At the GFN1-xTB (tight binding) level, Nb3WS8 in C2/m shows a lowest zone-centre optic mode frequency (negative when imaginary) of -92.50 cm^-1.

At the PET-MAD-S 1.6+D3(BJ) (machine-learned potential) level, TlClBr2 in P1 shows a lowest zone-centre optic mode frequency (negative when imaginary) of 35.48 cm^-1.

According to GGA-PBEsol, MnWV4 in F-43m has a lowest zone-centre optic mode frequency (negative when imaginary) of 163.9 cm^-1.

According to r²SCAN, Cd2Pb2S3Te in Pm ([010] axis strained uniaxially by +4.5%) has a lowest zone-centre optic mode frequency (negative when imaginary) of 24.34 cm^-1, an average high-frequency dielectric constant of 7.685 and a direction-averaged n(0) of 2.772.